rev-vdW-DF2 predicts that Al(CH₃CH(CH₂)CH₃)(ads) on NiAl(110) terminated by a mixed Al/Ni layer has a shortest Al–Ni bond length between adsorbate and surface of 2.37 Å, a shortest adsorbate-surface Al-Al bond length of 2.81 Å, a d_Al–C of the adsorbed species of 1.98 Å and a d_max(C-C) within the adsorbate of 1.54 Å.